Computed values

HfO2(-111) (monoclinic, hydroxylated, 2.3 terminal OH nm⁻² + 2.3 bridging OH nm⁻²), surface O atom (bonded to 2 H and Hf; donating an H bond to Cl; 0.1 Å above the adsorbate-free surface's top heavy atom) beside reacted GeCl4 (split into Cl3Ge (on Hf and O) and Cl (on Hf)), coverage 0.76 per nm² | r2SCAN on r2SCAN+rVV10 geometries (remark: other products may be lower) | Bader charge of O (ground state) -1.33 e | Bader charge of O (with the core hole, counting its charge) -0.84 e
hydroxylated hexagonal La2O3(0001) with a surface OH concentration of 10.0 × 10¹⁴ cm⁻², surface O atom (bonded to 2 La, and to Zr of the adsorbate; 0.3 Å below the adsorbate-free surface's top heavy atom) beside the adsorbed product of the step O-H* + Zr(NMe2)4 → O-Zr(NMe2)3* + HNMe2, coverage 0.83 per nm² | r2SCAN on r2SCAN+rVV10 geometries (remark: one of several forms of this termination; the surface is metastable, as it has a lower form; the product may have lower forms; a little less sure, as it converged slowly) | Bader charge of O (with the core hole, counting its charge) -0.81 e
low quartz SiO2(10-10) with 7.6 vicinal hydroxyls per nm², surface O atom (bonded to H and Si, and to Al of the adsorbate; donating an H bond to O; level with the adsorbate-free surface's top heavy atom) beside intact adsorbed AlMe3, coverage 0.76 per nm² | r2SCAN on r2SCAN+rVV10 geometries | Bader charge of O (ground state) -1.58 e | Bader charge of O (with the core hole, counting its charge) -0.93 e
hydroxylated monoclinic ZrO2(-111), with 4.5 bridging OH per nm², surface O atom (bonded to H and Zr, and to Zr of the adsorbate; 0.4 Å above the adsorbate-free surface's top heavy atom) beside the adsorbed product of the step O-H* + ZrBr4 → O-ZrBr3* + HBr, coverage 0.75 per nm² | r2SCAN on r2SCAN+rVV10 geometries (remark: the product may have lower forms) | Bader charge of O (ground state) -1.33 e | Bader charge of O (with the core hole, counting its charge) -0.85 e
hydroxyl-terminated wurtzite ZnO(0001) with bridging OH at a surface density of 5.6 nm⁻², O atom (in C2H5OZn; bonded to C and Zn) of the adsorbed product of the step O-ZnEt* + N2O → O-Zn(OEt)* + N2 (earlier: ZnEt2 binds at O-H and loses Et as C2H6), coverage 0.92 per nm² | r2SCAN on r2SCAN+rVV10 geometries (remark: the slab has an unscreened polarization field; the product may have lower forms) | Bader charge of O (ground state) -1.18 e | Bader charge of O (with the core hole, counting its charge) -0.69 e | adsorbate's gain of Bader electrons with the core hole (which overstates the charge transfer) 0.23